Computed values

| Crystal | Space group | System | Theory | Bond distance r_Si–N (bond with the largest elongation, shear strain 0%) [angstrom] | Bond distance r_Si–N (bond with the largest elongation, shear strain 1.4%) [angstrom] | Bond distance r_Si–N (bond with the largest elongation, shear strain 3.5%) [angstrom] | Bond distance r_Si–N (bond with the largest elongation, shear strain 7%) [angstrom] | Bond distance r_Si–N (bond with the largest elongation, shear strain 10.5%) [angstrom] | Bond distance r_Si–N (bond with the largest elongation, shear strain 14%) [angstrom] |
|---|---|---|---|---|---|---|---|---|---|
| Si₃N₄ | P6₃/m | β-Si₃N₄ prototype, sheared along [0001] on (11-20), all other stresses zero | r2SCAN | 1.729 | 1.729 | 1.730 | 1.734 | 1.740 | 1.750 |